Calculations on substitutional chromium on the silicon site in zinc-blende GeSi (ordered model, neutral, 2 unpaired electrons) with DFT-PBEsol (remark: from a small supercell, whose images affect the defect strongly) yield a distance from Cr to Ge (the 4 nearest Ge) of 2.41 Å and a stretching force constant between Cr and Ge (the 4 nearest Ge) of 7.3 eV/Å².